Calculated properties

compound & case & functional & remark & base-10 logarithm of the reaction probability per incident gas molecule at 300 °C, if not blocked by the layer \\
\hline
reaction Ru(acac)2(CO)2* → Ru(acac)2(CO)* + CO* on Ru(0001) precovered with 3.8 NH per nm² & 1.59 nm² cell, acac: acetylacetonate & harmonic transition-state theory on RPBE//rev-vdW-DF2 & any barrier to entering the layer is left out; may be too fast, as any rise to the separated fragments isn't counted & -20.2 \\